When K2PdO2 (Immm) is calculated with DFT (r2SCAN), the band gap pressure coefficient is 30.3 meV/GPa, the calculated change in band gap per unit volumetric strain is -1.82 eV, the calculated change in the smallest direct energy gap per unit volumetric strain is -1.92 eV and the hydrostatic bulk modulus is 59.9 GPa.
When YRhCuGe2 (I-4m2) is calculated with DFT (r2SCAN), the V/N is 17 Å³ per atom.
When CrO(PO4) (P-1) is calculated with hybrid DFT (HSE06), the calculated electronic band gap is 3.4 eV.
We ran DFT (r2SCAN) on GaPtTi (#194) and found that its largest sphere-integrated spin magnetisation is 0.42 μB.
We ran DFT (r2SCAN) on ReEuH₉ (#63) and found that its DOS effective mass m_d* of the conduction band is 0.59 m_e, its effective density of states in the conduction band at 300 K is 1.1e+19 cm⁻³, its energy distance to the next-lowest conduction band with the same spin orientation is 0.84 eV, its energy separation to the opposite-spin conduction band minimum is 0.35 eV, its effective mass (holes) is 21 m_e and its hole DOS mass m_dh is 10 m_e.
We ran DFT (r2SCAN) on RhAgSe₂ (#12) and found that its formation energy relative to the convex hull is 37 meV atom⁻¹, its E_coh is 3.69 eV atom⁻¹ and its volumetric mass density is 7.37 g/cm3.
We ran DFT (r2SCAN) on Ca2Ag2Al (Immm) and found that its shear modulus μ is 24.0 GPa, its modulus of elasticity in tension is 62.4 GPa, its Poisson ratio (ν) is 0.30, its volumetric mass density is 4.48 g/cm3, its hydrostatic bulk modulus is 51.2 GPa and its universal anisotropic index is 0.88.
We ran r2SCAN+rVV10 on C₅H₄INO (#33) and found that its magnitude of the N quadrupole coupling constant is 3.97 MHz, its highest zero-field quadrupole resonance frequency of the N nuclei is 3.07 MHz, its EFG tensor eigenvalue V_zz for I is 106 ×10²¹ V/m², its EFG asymmetry parameter η at the I site is 0.17, its magnitude of the I quadrupole coupling constant is 1770 MHz and its highest zero-field quadrupole resonance frequency of the I nuclei is 528 MHz.
When Bi₈S₉ (#166) is calculated with r2SCAN+rVV10, the incompressibility is 35 GPa.
We ran r2SCAN+U on VAg₂F₆ (#136) and found that its mean atomic spin moment of vanadium including its induced spin density is 1 μB.
When NbTiZr₂N (#123) is calculated with DFT (r2SCAN), the electronic density of states at the Fermi level N(E_F) is 0.61 per eV per atom.
When C₂H₁₄Cl₂CuN₁₀O₁₄ (#2) is calculated with hybrid DFT (HSE06), the calculated direct band gap is 4.36 eV.
When Ba2AuGa2 (C2/c) is calculated with DFT (r2SCAN), the absorption cross section per unit volume of a small sphere in water from 400 to 700 nm is 18 μm²/μm³ and the absorption cross section per unit volume of a small sphere in water from 700 to 1350 nm is 5.7 μm²/μm³.
When SrNiTi(PO4)3 (R3) is calculated with r2SCAN+U shifted to the HSE06 gap, the refractive index in the long-wavelength limit is 2.62, the ε_inf is 6.85, the refractive index at 589 nm is 1.02, the birefringence in the long-wavelength limit is 0.119, the optical birefringence at 589 nm is 0.028 and the photon energy at which the direct absorption coefficient reaches 1 μm⁻¹ is 1.10 eV.
We ran r2SCAN+rVV10 on Ba₈Sb₃PI₄ (#166) and found that its shortest Ba–P bond length is 3.26 Å, its shortest Ba–Sb bond length is 3.39 Å and its shortest Ba–I bond length is 3.68 Å.
We ran r2SCAN+rVV10 on C12H11BrN2O (P-1) and found that its formation energy relative to the convex hull is 235 meV atom⁻¹, its E_coh is 4.99 eV atom⁻¹ and its volumetric mass density is 1.72 g/cm3.